## Cs3Ni2AsO2(AsO4)2 in P1, No. 1
r2SCAN+U results
average volume per atom: 18 A^3/atom

## LiEuCl3 in Pnma, No. 62
r2SCAN meta-GGA results
remark: the magnetic order is undecided
net magnetization: 1.4 μB/atom

## indium monobromide in P-3m1, No. 164
r2SCAN+rVV10 results
net magnetization: 0.0 μB/atom

## CrNbVO6 in P4_2nm, No. 102
r2SCAN meta-GGA results
formation energy per atom: -2.7 eV atom⁻¹

## NaCaBe2F7 in P-1, No. 2
r2SCAN0 results
calculated E_gap: 11.0 eV

## CsAsO3 in Pbcm, No. 57
HSE06 hybrid DFT results
calculated E_gap: 5.1 eV

## CsFeSnF6 in F-43m
r2SCAN+U results
largest local moment: 4.08 μB
magnetic polarization J: 0.00 T
E(lowest non-FM order) − E(FM): -13 meV per magnetic atom

## (C4H14N2)(ClO4)2 in C2/m, No. 12
r2SCAN+D4 results
calculated Eg (direct): 6.69 eV

## Cr4Si3F24 in R-3, No. 148
r2SCAN+U results
largest local moment: 2.39 μB
magnetic polarization J: 0.20 T
E(lowest non-FM order) − E(FM): -2 meV per magnetic atom

## NaMn2AsO6 in R3, No. 146
r2SCAN meta-GGA results
average volume per atom: 10 A^3/atom

## K2PdI6 in I4/m, start: r²SCAN
G0W0 from r2SCAN results
lowest direct QP gap from one-shot GW starting from r2SCAN: 1.24 eV
energy difference between the lowest direct and fundamental quasiparticle gaps (G₀W₀, r²SCAN starting point): 0.07 eV

## YNi5Si3 in Cmcm
r2SCAN meta-GGA results
mass density: 6.43 g/cc
formation energy with respect to competing phases: 26 meV/atom
E_coh per atom: 5.29 eV atom⁻¹
DOS at the Fermi level: 0.45 per eV per atom

## LiLuGe2O6 in P312
r2SCAN meta-GGA results
net magnetization: 0.0 μB/atom

## BaBeTe2 in C2/c
r2SCAN meta-GGA results
calculated E_gap: 1.9 eV

## Li2CuO2 in Immm
HSE06 hybrid DFT results
calculated E_gap: 3.5 eV

## GeSiH2Cl6 in Pmn2_1, No. 31, start: r²SCAN
G0W0 from r2SCAN results
lowest direct QP gap from one-shot GW starting from r2SCAN: 8.58 eV
energy difference between the lowest direct and fundamental quasiparticle gaps (G₀W₀, r²SCAN starting point): 0.09 eV

## Sc2RuBe2 in P4/mbm, No. 127
DFT-LDA results
calculated E_gap: 0.0 eV

## CoO(OH)·H2O in P1, No. 1, ISPIN = 1
r2SCAN+rVV10 results
average volume per atom: 7 A^3/atom

## FeVO(AsO4) in C2/c, No. 15
r2SCAN+U results
net magnetization: 0.2 μB/atom

## AlP in Pbca
r2SCAN meta-GGA results
formation energy per atom: -0.7 eV atom⁻¹
measured: AlP (F-43m): formation enthalpy -166.5 kJ/mol, or -0.8628 eV/atom (single crystal, 298 K)

## Cr2VO5 in Cc, No. 9, transition: Curie
PBE force theorem results
Curie-Weiss temperature ΘCW from force-theorem exchange parameters: 163 K

## scandium monosilicide in Pm-3m, No. 221
r2SCAN meta-GGA results
formation energy per atom: -0.4 eV atom⁻¹

## TbAcFe2O6 in Pmc21
r2SCAN+U results
rigidity modulus: 85 GPa
Young modulus: 221 GPa

## Cs3NaPb4 in Cmcm, No. 63
r2SCAN meta-GGA results
mass density: 5.73 g/cc
formation energy with respect to competing phases: -17 meV/atom
E_coh per atom: 2.20 eV atom⁻¹